Relaxed structures from a DFT study of these cases:
- N on Si's site with added H near the interface of pseudomorphic Si0.75Ge0.25 on Si(001)
- N on Si's site near the interface of pseudomorphic Si0.75Ge0.25 on Si(001)

They can include metastable forms and reference structures, such as a clean host or a free molecule. Learned potentials proposed many of the starting structures, and made any amorphous part.

A periodic cell (Ge30HNSi209, charge -2), relaxed in r2SCAN:
241
Lattice="12.174 0 0 0 12.174 0 0 0 32.9198" pbc="T T T"
Si 7.891 0.606 0.665
Si 11.54 1.863 0.678
Si 3.004 3.034 0.693
Si 6.638 4.276 0.665
Ge 10.309 5.481 0.698
Si 1.798 6.686 0.702
Si 5.435 7.923 0.697
Ge 9.09 9.137 0.7
Ge 0.599 10.311 0.686
Si 4.231 11.565 0.715
Si 6.079 6.102 2.041
Ge 12.166 0.034 2.079
Si 3.631 1.222 2.074
Ge 7.285 2.446 2.071
Si 10.946 3.64 2.093
Si 2.383 4.852 2.052
Si 9.726 7.314 2.111
Si 1.208 8.483 2.105
Si 4.832 9.738 2.084
Si 8.451 10.987 2.074
Ge 4.228 5.496 3.433
Si 7.888 6.708 3.426
Si 1.844 0.615 3.465
Si 5.449 1.798 3.454
Si 9.143 3.033 3.466
Si 0.582 4.279 3.453
Si 11.559 7.897 3.472
Si 3.02 9.137 3.467
Si 6.654 10.356 3.453
Ge 10.288 11.573 3.489
Si 6.076 0.006 4.835
Ge 8.521 4.881 4.848
Si 3.6 7.319 4.84
Si 7.285 8.518 4.782
Si 10.961 9.715 4.825
Si 2.455 10.978 4.823
Si 9.709 1.25 4.887
Ge 1.198 2.441 4.867
Ge 4.859 3.628 4.873
Si 12.166 6.081 4.854
Si 7.881 0.643 6.22
Si 1.814 6.683 6.226
Ge 5.473 7.886 6.204
Ge 9.127 9.081 6.201
Ge 0.612 10.37 6.223
Si 4.254 11.617 6.202
Si 11.526 1.829 6.27
Si 3.024 3.051 6.285
Si 6.7 4.255 6.263
Si 10.374 5.467 6.253
Si 0 0.032 7.645
Si 3.657 1.228 7.624
Si 7.304 2.442 7.622
Si 10.959 3.654 7.641
Si 2.43 4.88 7.627
Si 6.082 6.057 7.63
Si 9.722 7.253 7.622
Si 1.21 8.501 7.585
Ge 4.883 9.788 7.604
Ge 8.539 10.981 7.614
Si 1.838 0.631 8.995
Si 5.482 1.857 8.986
Si 9.13 3.034 9
Si 0.62 4.265 9.006
Si 4.266 5.447 8.995
Si 7.908 6.653 8.982
Ge 11.56 7.915 9.006
Ge 3.009 9.144 9.006
Si 6.716 10.36 9.007
Si 10.38 11.577 9.026
Ge 6.13 0.032 10.386
Si 9.743 1.216 10.373
Si 1.267 2.454 10.37
Si 4.88 3.649 10.391
Si 8.497 4.847 10.361
Si 0.038 6.076 10.39
Ge 3.671 7.27 10.418
Ge 7.328 8.512 10.385
Si 10.966 9.765 10.415
Si 2.391 10.989 10.383
Ge 10.336 5.508 11.744
Si 7.969 0.633 11.798
Ge 11.604 1.798 11.755
Si 3.064 3.052 11.774
Si 6.706 4.259 11.765
Si 1.823 6.67 11.803
Si 5.516 7.879 11.803
Si 9.157 9.166 11.79
Si 0.623 10.343 11.778
Ge 4.237 11.58 11.777
Si 7.349 2.459 13.142
Si 9.725 7.34 13.148
Si 1.262 8.524 13.133
Si 3.64 1.241 13.169
Ge 10.976 3.66 13.19
Si 2.467 4.861 13.164
Si 6.122 6.07 13.167
Ge 4.905 9.714 13.199
Si 8.56 10.98 13.168
Si 0.033 12.138 13.173
Si 1.851 0.575 14.531
Ge 5.515 1.828 14.548
Si 0.669 4.251 14.541
Si 4.29 5.484 14.531
Si 7.941 6.703 14.537
Ge 11.581 7.947 14.523
Si 10.385 11.567 14.543
Si 9.12 3.073 14.56
Si 3.043 9.103 14.564
Si 6.767 10.359 14.562
Ge 9.764 1.236 15.95
Ge 1.251 2.41 15.947
Si 4.907 3.693 15.925
Si 8.55 4.894 15.927
Ge 0.049 6.071 15.944
Si 3.681 7.291 15.923
Si 7.36 8.526 15.913
Si 10.98 9.774 15.941
Si 2.46 10.943 15.911
Si 6.151 12.15 15.948
Si 3.107 3.079 17.297
Si 6.735 4.27 17.289
Si 10.367 5.466 17.321
Si 1.886 6.702 17.334
Si 5.527 7.913 17.258
Si 9.175 9.126 17.305
Si 0.64 10.361 17.297
Si 4.294 11.565 17.258
Si 7.953 0.572 17.359
Si 11.595 1.837 17.384
Si 3.725 1.242 18.61
Si 6.122 6.094 18.646
Si 4.924 9.744 18.606
Si 7.356 2.441 18.66
Si 11.008 3.688 18.729
Si 2.462 4.868 18.694
Si 9.787 7.304 18.669
Si 1.245 8.535 18.667
Si 8.624 10.921 18.73
Si 0.04 12.155 18.704
Si 1.903 0.666 19.964
Si 5.524 1.841 20.006
Si 9.178 3.021 20.045
Si 4.298 5.487 20.018
Si 7.951 6.684 20.008
Si 3.111 9.141 19.968
Si 6.728 10.348 20
Si 0.659 4.314 20.127
Si 11.605 7.9 20.056
Si 10.475 11.468 20.164
Si 7.304 8.51 21.34
Si 2.602 11.026 21.257
Si 6.142 0.015 21.355
Si 9.791 1.176 21.4
Si 1.242 2.413 21.402
Si 4.893 3.659 21.372
Si 8.556 4.858 21.383
Si 3.693 7.332 21.354
Si 0.079 6.186 21.521
Si 11.065 9.586 21.604
H 1.401 10.695 22.08
Si 7.946 0.596 22.738
Si 3.044 3.112 22.734
Si 6.713 4.26 22.736
Si 5.506 7.92 22.711
Si 9.077 9.074 22.74
Si 4.321 11.62 22.717
Si 11.636 1.643 22.773
Si 10.375 5.446 22.767
Si 1.935 6.989 22.869
Si 0.279 9.453 23.664
N 1.829 8.548 23.789
Si 4.891 9.758 24.045
Si 3.627 1.25 24.083
Si 7.297 2.42 24.089
Si 10.978 3.554 24.085
Si 2.404 4.971 24.084
Si 6.035 6.072 24.084
Si 9.59 7.238 24.107
Si 8.507 10.929 24.099
Si 0.025 11.897 24.177
Si 2.947 9.031 25.13
Si 1.802 0.592 25.442
Si 5.459 1.819 25.446
Si 9.113 3.048 25.447
Si 0.585 4.302 25.424
Si 11.344 8.097 25.36
Si 4.233 5.452 25.455
Si 7.809 6.664 25.482
Si 6.674 10.348 25.453
Si 10.283 11.581 25.509
Si 12.134 6.213 26.679
Si 3.57 7.327 26.7
Si 2.36 10.842 26.668
Si 9.682 1.243 26.831
Si 1.184 2.453 26.782
Si 4.849 3.634 26.808
Si 8.481 4.86 26.813
Si 7.243 8.519 26.815
Si 6.039 12.16 26.804
Si 10.805 9.768 26.89
Si 3.009 3.035 28.15
Si 10.332 5.536 28.101
Si 1.775 6.721 28.101
Si 5.386 7.924 28.113
Si 0.556 10.336 28.125
Si 4.179 11.494 28.092
Si 7.853 0.611 28.178
Si 11.536 1.846 28.156
Si 6.66 4.25 28.175
Si 9.021 9.131 28.233
Si 12.148 0.001 29.496
Si 3.596 1.175 29.476
Si 7.254 2.431 29.54
Si 10.93 3.696 29.487
Si 2.389 4.887 29.477
Si 6.016 6.096 29.491
Si 9.685 7.295 29.53
Si 1.177 8.525 29.5
Si 4.819 9.728 29.508
Si 8.454 10.977 29.56
Si 1.79 0.605 30.875
Si 5.416 1.802 30.872
Si 9.101 3.06 30.862
Si 0.583 4.279 30.863
Si 4.205 5.484 30.868
Si 7.843 6.693 30.867
Si 11.527 7.912 30.864
Si 3.004 9.123 30.875
Si 6.627 10.353 30.894
Si 10.323 11.579 30.87
Si 9.723 1.234 32.236
Si 1.188 2.445 32.227
Si 4.809 3.646 32.227
Si 8.452 4.868 32.222
Si 12.162 6.102 32.232
Si 7.237 8.514 32.231
Si 10.924 9.74 32.209
Si 2.437 10.961 32.23
Si 6.04 0 32.259
Si 3.612 7.303 32.251

A periodic cell (Ge30HNSi209, charge -1, net moment 1 μB), relaxed in r2SCAN:
241
Lattice="12.174 0 0 0 12.174 0 0 0 32.9198" pbc="T T T"
Si 7.909 0.633 0.671
Si 11.553 1.885 0.687
Si 3.031 3.066 0.708
Si 6.673 4.314 0.679
Ge 10.325 5.505 0.695
Si 1.821 6.712 0.703
Si 5.466 7.952 0.697
Ge 9.112 9.159 0.703
Ge 0.623 10.335 0.686
Si 4.265 11.592 0.71
Si 6.1 6.132 2.049
Ge 0.005 0.051 2.082
Si 3.652 1.242 2.075
Ge 7.301 2.469 2.075
Si 10.954 3.663 2.096
Si 2.399 4.878 2.06
Si 9.741 7.333 2.113
Si 1.224 8.504 2.106
Si 4.854 9.762 2.082
Si 8.468 11.007 2.075
Ge 4.246 5.515 3.436
Si 7.907 6.726 3.434
Si 1.859 0.628 3.462
Si 5.464 1.816 3.457
Si 9.156 3.046 3.472
Si 0.594 4.294 3.454
Si 11.575 7.91 3.472
Si 3.038 9.152 3.463
Si 6.671 10.372 3.455
Ge 10.303 11.583 3.492
Si 6.086 0.018 4.836
Si 3.61 7.333 4.841
Si 7.294 8.532 4.788
Si 10.969 9.722 4.826
Si 2.463 10.988 4.822
Si 9.717 1.257 4.89
Ge 1.204 2.45 4.864
Ge 4.865 3.641 4.875
Ge 8.527 4.891 4.852
Si -0.001 6.091 4.855
Si 7.888 0.645 6.223
Si 1.822 6.688 6.225
Ge 5.481 7.891 6.205
Ge 9.136 9.085 6.204
Ge 0.62 10.372 6.222
Si 4.262 11.621 6.2
Si 11.534 1.831 6.27
Si 3.029 3.056 6.283
Si 6.705 4.258 6.264
Si 10.38 5.469 6.253
Si 0.001 0.03 7.643
Si 3.657 1.228 7.62
Si 7.304 2.442 7.622
Si 10.959 3.652 7.641
Si 2.429 4.88 7.626
Si 6.08 6.055 7.628
Si 9.721 7.25 7.622
Si 1.209 8.5 7.585
Ge 4.883 9.789 7.601
Ge 8.538 10.977 7.616
Si 1.839 0.623 8.992
Si 5.48 1.849 8.984
Si 9.129 3.025 9
Si 0.618 4.259 9.006
Si 4.265 5.44 8.994
Si 7.906 6.642 8.98
Ge 11.559 7.907 9.005
Ge 3.01 9.136 9.002
Si 6.713 10.348 9.006
Si 10.379 11.569 9.025
Ge 6.122 0.019 10.381
Si 9.737 1.203 10.371
Si 1.261 2.443 10.365
Si 4.872 3.637 10.389
Si 8.49 4.834 10.361
Si 0.029 6.066 10.39
Ge 3.662 7.26 10.415
Ge 7.314 8.492 10.383
Si 10.955 9.751 10.412
Si 2.384 10.976 10.377
Ge 11.6 1.778 11.748
Ge 10.326 5.49 11.744
Si 7.96 0.612 11.793
Si 3.055 3.035 11.771
Si 6.695 4.239 11.764
Si 1.815 6.654 11.801
Si 5.502 7.855 11.807
Si 9.141 9.142 11.781
Si 0.614 10.322 11.77
Ge 4.23 11.56 11.768
Si 7.334 2.433 13.137
Si 9.702 7.319 13.147
Si 1.245 8.504 13.131
Si 3.626 1.216 13.16
Ge 10.969 3.635 13.181
Si 2.454 4.842 13.162
Si 6.099 6.039 13.174
Ge 4.888 9.694 13.194
Si 8.533 10.948 13.157
Si 0.019 12.111 13.164
Si 1.839 0.539 14.521
Ge 5.498 1.792 14.542
Si 9.112 3.042 14.544
Si 0.657 4.227 14.535
Si 4.27 5.44 14.547
Si 7.914 6.681 14.539
Ge 11.562 7.919 14.516
Si 10.363 11.52 14.517
Si 3.028 9.078 14.559
Si 6.742 10.334 14.565
Ge 9.728 1.177 15.91
Ge 1.236 2.374 15.924
Si 4.879 3.631 15.94
Si 8.535 4.862 15.907
Ge 0.027 6.045 15.937
Si 3.667 7.266 15.917
Si 7.323 8.502 15.922
Si 10.956 9.741 15.933
Si 2.441 10.911 15.914
Si 6.109 12.119 15.956
Si 7.92 0.548 17.34
Si 11.564 1.766 17.315
Si 3.08 2.979 17.319
Si 6.726 4.23 17.267
Si 10.338 5.442 17.31
Si 1.873 6.668 17.315
Si 5.49 7.89 17.28
Si 9.146 9.102 17.297
Si 0.619 10.318 17.29
Si 4.262 11.518 17.289
Si 10.945 3.593 18.636
Si 2.46 4.816 18.642
Si 6.127 6.052 18.617
Si 3.648 1.136 18.698
Si 7.317 2.406 18.651
Si 9.758 7.287 18.672
Si 1.235 8.494 18.661
Si 4.869 9.706 18.664
Si 8.568 10.902 18.71
Si 0.011 12.119 18.68
Si 5.495 1.785 20.01
Si 9.137 3.011 20.027
Si 0.617 4.167 19.958
Si 4.316 5.411 19.96
Si 7.919 6.679 20.018
Si 11.595 7.88 20.039
Si 3.048 9.09 20.043
Si 6.703 10.316 20.02
Si 1.813 0.491 20.088
Si 10.417 11.492 20.101
Si 0.008 5.98 21.293
Si 3.713 7.22 21.299
Si 9.749 1.184 21.389
Si 1.226 2.377 21.367
Si 4.898 3.615 21.363
Si 8.543 4.861 21.382
Si 7.293 8.501 21.389
Si 6.098 12.145 21.376
Si 11.057 9.663 21.521
Si 2.394 10.826 21.521
Si 1.911 6.446 22.548
Si 7.909 0.6 22.741
Si 11.565 1.832 22.735
Si 3.074 2.966 22.706
Si 6.709 4.261 22.731
Si 10.383 5.495 22.726
Si 5.451 7.895 22.733
Si 9.119 9.132 22.736
Si 4.269 11.54 22.732
Si 0.646 10.217 23.107
H 1.518 7.581 23.397
Si 12.133 0.038 24.14
Si 3.65 1.179 24.096
Si 7.306 2.439 24.092
Si 10.972 3.672 24.093
Si 2.497 4.778 24.054
Si 6.145 6.108 24.088
Si 9.908 7.386 24.082
Si 4.687 9.685 24.087
Si 8.456 10.943 24.105
N 1.008 9.15 24.553
Si 5.464 1.851 25.445
Si 9.13 3.082 25.446
Si 0.634 4.325 25.426
Si 4.273 5.52 25.419
Si 8.011 6.758 25.427
Si 11.814 8.225 25.352
Si 2.656 9.229 25.354
Si 6.574 10.334 25.436
Si 1.795 0.678 25.474
Si 10.28 11.615 25.476
Si 0.067 6.246 26.689
Si 3.52 7.385 26.683
Si 6.059 0.02 26.802
Si 9.713 1.273 26.827
Si 1.209 2.514 26.82
Si 4.864 3.696 26.796
Si 8.531 4.919 26.792
Si 7.285 8.548 26.786
Si 10.934 9.818 26.834
Si 2.391 11.032 26.835
Si 6.691 4.306 28.149
Si 10.387 5.581 28.078
Si 5.397 7.962 28.069
Si 7.883 0.645 28.165
Si 11.557 1.883 28.17
Si 3.046 3.093 28.171
Si 1.823 6.735 28.164
Si 9.1 9.171 28.161
Si 0.58 10.421 28.2
Si 4.241 11.605 28.172
Si 3.639 1.262 29.532
Si 7.282 2.478 29.519
Si 10.963 3.743 29.488
Si 2.43 4.914 29.528
Si 6.029 6.141 29.471
Si 9.724 7.342 29.5
Si 1.206 8.569 29.52
Si 4.854 9.761 29.498
Si 8.508 11.001 29.526
Si 12.16 0.068 29.552
Si 7.872 6.737 30.836
Si 1.822 0.654 30.903
Si 5.466 1.866 30.896
Si 9.125 3.101 30.852
Si 0.606 4.306 30.883
Si 4.249 5.519 30.889
Si 11.549 7.946 30.867
Si 3.042 9.159 30.88
Si 6.675 10.376 30.87
Si 10.333 11.617 30.89
Si 6.076 0.026 32.245
Si 9.732 1.275 32.24
Si 8.47 4.909 32.207
Si 0.006 6.134 32.237
Si 7.267 8.544 32.223
Si 10.943 9.771 32.214
Si 2.466 10.993 32.236
Si 1.209 2.48 32.255
Si 4.847 3.69 32.257
Si 3.64 7.338 32.261

A periodic cell (Ge30HNSi209, charge -1, net moment 1 μB), relaxed in r2SCAN:
241
Lattice="12.174 0 0 0 12.174 0 0 0 32.9198" pbc="T T T"
Si 7.89 0.606 0.666
Si 11.54 1.861 0.678
Si 3.003 3.034 0.695
Si 6.638 4.276 0.666
Ge 10.309 5.48 0.698
Si 1.799 6.686 0.702
Si 5.436 7.922 0.697
Ge 9.091 9.137 0.7
Ge 0.599 10.311 0.686
Si 4.23 11.565 0.716
Si 6.079 6.102 2.041
Ge 12.166 0.034 2.079
Si 3.631 1.222 2.075
Ge 7.285 2.445 2.071
Si 10.945 3.64 2.093
Si 2.383 4.852 2.053
Si 9.727 7.314 2.11
Si 1.208 8.483 2.104
Si 4.832 9.738 2.083
Si 8.452 10.986 2.073
Ge 4.229 5.495 3.433
Si 7.889 6.708 3.426
Si 1.843 0.615 3.466
Si 5.449 1.798 3.454
Si 9.143 3.033 3.466
Si 0.582 4.278 3.453
Si 11.56 7.896 3.471
Si 3.02 9.136 3.466
Si 6.654 10.356 3.452
Ge 10.287 11.572 3.489
Si 6.076 0.005 4.835
Ge 8.521 4.881 4.849
Si 3.601 7.319 4.84
Si 7.284 8.518 4.783
Si 10.961 9.715 4.825
Si 2.454 10.978 4.824
Si 9.709 1.249 4.887
Ge 1.197 2.441 4.868
Ge 4.859 3.628 4.874
Si 12.166 6.081 4.854
Si 7.88 0.643 6.22
Si 1.815 6.683 6.226
Ge 5.473 7.886 6.204
Ge 9.126 9.081 6.2
Ge 0.611 10.369 6.223
Si 4.254 11.616 6.202
Si 11.526 1.828 6.27
Si 3.024 3.05 6.284
Si 6.7 4.255 6.263
Si 10.374 5.466 6.252
Si -0.001 0.031 7.645
Si 3.657 1.228 7.623
Si 7.304 2.442 7.622
Si 10.959 3.654 7.642
Si 2.43 4.88 7.627
Si 6.082 6.057 7.629
Si 9.722 7.253 7.621
Si 1.21 8.501 7.586
Ge 4.883 9.788 7.604
Ge 8.538 10.98 7.614
Si 1.837 0.63 8.995
Si 5.481 1.856 8.987
Si 9.129 3.033 9.001
Si 0.62 4.264 9.007
Si 4.266 5.446 8.995
Si 7.909 6.653 8.982
Ge 11.559 7.915 9.006
Ge 3.009 9.144 9.006
Si 6.715 10.359 9.006
Si 10.379 11.577 9.026
Ge 6.129 0.031 10.386
Si 9.743 1.216 10.373
Si 1.267 2.453 10.37
Si 4.88 3.648 10.391
Si 8.498 4.848 10.362
Si 0.038 6.076 10.39
Ge 3.671 7.27 10.418
Ge 7.329 8.511 10.384
Si 10.966 9.764 10.415
Si 2.391 10.988 10.383
Ge 10.337 5.507 11.743
Si 7.968 0.632 11.798
Ge 11.604 1.798 11.754
Si 3.064 3.051 11.774
Si 6.705 4.259 11.765
Si 1.823 6.67 11.803
Si 5.516 7.879 11.803
Si 9.157 9.166 11.789
Si 0.622 10.343 11.778
Ge 4.236 11.579 11.776
Si 7.348 2.459 13.142
Si 9.725 7.34 13.148
Si 1.261 8.524 13.133
Si 3.641 1.24 13.169
Ge 10.977 3.66 13.189
Si 2.467 4.861 13.164
Si 6.122 6.071 13.167
Ge 4.905 9.715 13.198
Si 8.56 10.98 13.168
Si 0.032 12.138 13.173
Si 1.85 0.576 14.531
Ge 5.515 1.827 14.55
Si 0.668 4.251 14.541
Si 4.29 5.484 14.531
Si 7.941 6.703 14.537
Ge 11.581 7.946 14.523
Si 10.384 11.567 14.543
Si 9.121 3.073 14.559
Si 3.043 9.103 14.564
Si 6.767 10.359 14.562
Ge 9.764 1.236 15.949
Ge 1.251 2.411 15.946
Si 4.907 3.693 15.925
Si 8.551 4.894 15.926
Ge 0.049 6.072 15.943
Si 3.681 7.291 15.923
Si 7.36 8.526 15.913
Si 10.98 9.774 15.94
Si 2.46 10.944 15.91
Si 6.152 12.15 15.949
Si 3.107 3.079 17.298
Si 6.736 4.27 17.288
Si 10.367 5.465 17.32
Si 1.885 6.702 17.333
Si 5.527 7.912 17.257
Si 9.175 9.126 17.304
Si 0.64 10.361 17.296
Si 4.294 11.565 17.258
Si 7.955 0.572 17.36
Si 11.595 1.837 17.382
Si 3.725 1.242 18.611
Si 6.122 6.094 18.645
Si 4.925 9.744 18.605
Si 7.355 2.442 18.66
Si 11.007 3.688 18.729
Si 2.462 4.869 18.695
Si 9.786 7.304 18.668
Si 1.246 8.536 18.667
Si 8.626 10.92 18.732
Si 0.04 12.156 18.704
Si 1.903 0.665 19.963
Si 5.523 1.841 20.007
Si 9.177 3.022 20.045
Si 4.298 5.487 20.017
Si 7.951 6.684 20.007
Si 3.112 9.141 19.966
Si 6.727 10.348 20
Si 0.658 4.314 20.127
Si 11.606 7.899 20.055
Si 10.477 11.469 20.166
Si 7.304 8.51 21.339
Si 2.602 11.025 21.256
Si 6.141 0.015 21.356
Si 9.79 1.177 21.4
Si 1.242 2.412 21.402
Si 4.893 3.659 21.372
Si 8.556 4.859 21.384
Si 3.694 7.333 21.352
Si 0.08 6.186 21.52
Si 11.066 9.584 21.605
H 1.401 10.691 22.077
Si 7.945 0.596 22.739
Si 3.044 3.112 22.733
Si 6.713 4.26 22.736
Si 5.506 7.92 22.709
Si 9.076 9.075 22.739
Si 4.319 11.62 22.717
Si 11.634 1.645 22.772
Si 10.375 5.446 22.767
Si 1.937 6.989 22.866
Si 0.28 9.458 23.665
N 1.829 8.549 23.786
Si 4.89 9.758 24.044
Si 3.627 1.251 24.083
Si 7.298 2.42 24.09
Si 10.979 3.556 24.085
Si 2.406 4.972 24.084
Si 6.036 6.074 24.083
Si 9.592 7.24 24.108
Si 8.508 10.93 24.1
Si 0.022 11.901 24.18
Si 2.945 9.031 25.128
Si 1.803 0.593 25.442
Si 5.459 1.818 25.445
Si 9.114 3.047 25.446
Si 0.586 4.303 25.425
Si 11.345 8.101 25.363
Si 4.234 5.452 25.455
Si 7.811 6.665 25.482
Si 6.673 10.347 25.453
Si 10.281 11.583 25.512
Si 12.134 6.215 26.678
Si 3.569 7.327 26.699
Si 2.36 10.842 26.667
Si 9.681 1.245 26.833
Si 1.184 2.453 26.782
Si 4.85 3.634 26.808
Si 8.482 4.86 26.812
Si 7.245 8.519 26.816
Si 6.04 12.16 26.804
Si 10.804 9.77 26.892
Si 10.332 5.537 28.1
Si 1.775 6.721 28.1
Si 5.386 7.925 28.113
Si 0.556 10.336 28.125
Si 4.179 11.493 28.092
Si 7.852 0.611 28.179
Si 11.537 1.847 28.156
Si 3.01 3.035 28.15
Si 6.66 4.25 28.175
Si 9.021 9.132 28.235
Si 12.149 0.001 29.496
Si 3.596 1.175 29.477
Si 7.253 2.431 29.541
Si 10.931 3.697 29.488
Si 2.389 4.887 29.477
Si 6.016 6.096 29.489
Si 9.686 7.296 29.531
Si 1.178 8.526 29.5
Si 4.82 9.729 29.508
Si 8.453 10.977 29.562
Si 1.79 0.604 30.875
Si 5.415 1.802 30.873
Si 9.101 3.06 30.862
Si 0.583 4.279 30.863
Si 4.205 5.484 30.867
Si 7.844 6.694 30.866
Si 11.528 7.912 30.864
Si 3.005 9.123 30.875
Si 6.627 10.353 30.895
Si 10.323 11.578 30.869
Si 9.722 1.234 32.235
Si 1.189 2.445 32.227
Si 4.808 3.646 32.228
Si 8.452 4.868 32.222
Si 12.163 6.103 32.232
Si 7.237 8.515 32.232
Si 10.925 9.741 32.209
Si 2.437 10.96 32.23
Si 6.039 0 32.26
Si 3.613 7.303 32.251
